Calculated properties

With r2SCAN meta-GGA, we obtain for cubic Ru [Fm$\bar{3}$m] (uniaxial deformation normal to the (110) planes, Poisson effect suppressed) (remark: run without spin, though a magnetic state lies lower at the highest stress) a relative change in volume ΔV/V$_{0}$ under 1.2% tensile strain of 1.2 % and a relative change in volume ΔV/V$_{0}$ under 3% tensile strain of 3.0 %.
Calculations on gaseous YCl2(OtBu) (name: (tert-butoxo)dichloroyttrium) with binary-encounter-Bethe (BEB) theory on G0W0 levels//ωB97X-D3(BJ) (remark: not checked against measurements) yield a total electron-impact ionization cross section at 100 eV of 23.7 Å², a total electron-impact ionization cross section at 200 eV of 18.7 Å², a total electron-impact ionization cross section at 500 eV of 10.9 Å² and a total electron-impact ionization cross section at 1000 eV of 6.58 Å².